crystal, space group, case, method, remark, result
monoclinic BiSO3F(010), "P2_1/m, #11", 3.5 Å slab, DFT-LDA, -, calculated Eg (direct) 1.769 eV
trigonal ScAcTeO6(11-20), "P312, #149", 8.0 Å slab, r2SCAN meta-GGA, -, calculated Eg (direct) 2.722 eV
trigonal HfLaSbO6(11-20), "P312, #149", 10.8 Å slab, HSE06 hybrid DFT, -, calculated Eg (direct) 4.508 eV
HgZn4SeTe4, Cm, -, DFT (PBEsol), -, calculated Eg (direct) 0.454 eV
tetragonal AuGeP2(110), "I-42d, #122", 7.8 Å slab, r2SCAN+SOC, -, calculated Eg (direct) 0.269 eV
monoclinic ScLiI4, "C2/m, #12", "two-dimensional crystal, 1 layer thick", sX-LDA, -, calculated Eg (direct) 2.373 eV
orthorhombic Sn2Ge3SeTe4(010), "Imm2, #44", 12.0 Å slab, DFT-LDA, doubtful: the gap is so narrow that the bands may be crossed or inverted, calculated Eg (direct) 0.238 eV
orthorhombic LaBaNO(100), "Pca2_1, #29", 7.4 Å slab, DFT (PBEsol), -, calculated Eg (direct) 0.786 eV
rhombohedral Al3In2P5(11-20), "R3m, #160", 4.0 Å slab, HSE06 hybrid DFT, -, calculated Eg (direct) 2.944 eV
orthorhombic PbBrI(001), "Pnma, #62", 10.6 Å slab, GW (G0W0 from r2SCAN), -, calculated Eg (direct) 3.824 eV
CaLa2ThN4, I4/mmm, -, HSEsol, -, calculated Eg (direct) 1.057 eV
sodium monophosphide, -, "film, in (001) orientation,, ≈10 Å thick, Na → Li substitution at the outermost Na sites", DFT-LDA, -, calculated Eg (direct) 1.326 eV
monoclinic HgPb2O2Cl2(110), "C2/m, #12", 3.7 Å slab, HSE03, -, calculated Eg (direct) 4.065 eV
orthorhombic Ga2CuAsSe2, "Cmc2_1, #36", -, HSE06 hybrid DFT, -, calculated Eg (direct) 0.882 eV
rhombohedral LaOH(11-20), "R-3m, #166", 8.0 Å slab, r2SCAN meta-GGA, -, calculated Eg (direct) 3.362 eV
rhombohedral Zn3HgS3Se(11-20), "R3m, #160", 9.8 Å slab, HISS, -, calculated Eg (direct) 2.886 eV
monoclinic InScS3, "P2_1/m, #11", "two-dimensional crystal, 1 layer thick", HSE06+D3, -, calculated Eg (direct) 3.148 eV; directional harmonic mean hole mass ⟨1/mh*⟩⁻¹ 0.450 m_0
Hg3ZnS4, Cm, -, HISS+SOC, -, calculated Eg (direct) 1.301 eV; directional harmonic mean hole mass ⟨1/mh*⟩⁻¹ 0.300 m_0
Pb4SnS5, R-3m, "(11-20) surface, 6.2 Å film", HSE06 hybrid DFT, -, calculated Eg (direct) 0.889 eV
tetragonal TlNa2PS4, "I-42m, #121", -, DFT (PBEsol), -, calculated Eg (direct) 2.649 eV
trigonal Cd2Mg2S3Te(11-20), "P3m1, #156", 10.5 Å slab, DFT (PBEsol), -, calculated Eg (direct) 1.526 eV
HgP2, P43212, -, HSE06 hybrid DFT, -, calculated Eg (direct) 2.018 eV
monoclinic In2CdCu2Se5(010), "Cm, #8", 4.1 Å slab, DFT (PBEsol), -, calculated Eg (direct) 0.833 eV
monoclinic Ga3TeSeS, "Cm, #8", "two-dimensional crystal, 1 layer thick", r2SCAN+D3(BJ), -, calculated Eg (direct) 1.904 eV
Ge3Se4, C2/m, "(010) surface, 7.4 Å film", HSE06 hybrid DFT, -, calculated Eg (direct) 0.922 eV
trigonal AlGeP(11-20), "P3m1, #156", 9.8 Å slab, HSEsol, -, calculated Eg (direct) 0.930 eV
monoclinic In4S3Se3, "Pm, #6", -, PBEsol+D3, -, calculated Eg (direct) 0.527 eV
triclinic Pb7S5Se2(010), "P-1, #2", 8.5 Å slab, HISS, -, calculated Eg (direct) 1.214 eV
tetragonal CuBaAs, "I4_1md, #109", -, HSE06 hybrid DFT, -, calculated Eg (direct) 0.727 eV
Fr2HgF2Cl2, I4/mmm, -, HSE06 hybrid DFT, -, calculated Eg (direct) 4.744 eV; directional harmonic mean hole mass ⟨1/mh*⟩⁻¹ 1.868 m_0
hexagonal ZnMgSSe(10-10), "P6_3mc, #186", 6.9 Å slab, N12-SX, -, calculated Eg (direct) 3.382 eV
rhombohedral IrKSe2(11-20), "R-3m, #166", 11.6 Å slab, r2SCAN meta-GGA, -, calculated Eg (direct) 0.542 eV